According to r²SCAN on HSE06 geometries, W replacing Hf paired with Mg replacing Hf in m-hafnia (charge -2, spin 1, about C1 symmetry, nucleus: Hf with 7 O at 2.06 to 2.25 Å, 3.41 Å from the atom with the most spin) (remark: hardly checked against measurements for such a metal; the isotropic part lacks core polarization) has an isotropic hyperfine coupling constant of ¹⁷⁷Hf of 8.15 MHz and a dipolar ¹⁷⁷Hf hyperfine coupling constant T (A∥ = a_iso + 2T) of -0.23 MHz.